Calculated properties

* marcasite-type RuAs₂ (Pnnm, No. 58), Nᵢ×, 24-site supercell, μ_Ru at the Ru-rich limit: rSCAN (remark: doubtful: it includes the strain energy of another functional's geometry) defect formation energy 3.08 eV
* Ni2H (R-3m), (11-20) surface, 6.4 Å film: DFT (LDA) (remark: doubtful: it includes the strain energy of another functional's geometry) surface energy 2.50 J/m²
* (100)-oriented Sr₂TiSnO₆ surface (I4/m, No. 87), 11.2 Å thick film: DFT-r2SCAN mean distance to the nearest neighbour 2.052 Å, distance between the film's outermost nuclei 10.66 Å, shortest distance between two atoms 1.759 Å
* Sb2SeTe2 (R3m), sheet, 1 layer: rev-vdW-DF2 (remark: doubtful) electron affinity 4.35 eV
* GaAl₃PSbAs₂ (Pm, No. 6): DFT-PBEsol energy of formation -0.31 eV per atom
* willemite-II Si₃N₄: HSE06@PBE computed widest gap near the Fermi level 5.488 eV, computed gap between filled and empty levels 5.488 eV [expt.: Si3N4 (amorphous): band gap = 5.0 eV (stoichiometric)]
* HfTiSi₄ (P2/c, No. 13), Ti_Hf×, supercell size: 24 atoms, reference: pure elements: DFT-PBE defect formation energy -0.09 eV
* diamond (C), (110) facet, 3.8 Å layer with hydrogen surface passivation: DFT-r2SCAN electron affinity 0.70 eV